trigonal Al1 As1 Ga2 P2 in P$\bar{3}$m1, trigonal was studied in SG4, where its mean atomic volume equals 16.9 Å3/atom. Within BEEF-vdW, tetragonal Fe1 Ir2 Mg3 in P4/mmm, tetragonal (remark: not the ground state) is found to have a mean atomic volume of 15.5 Å3/atom.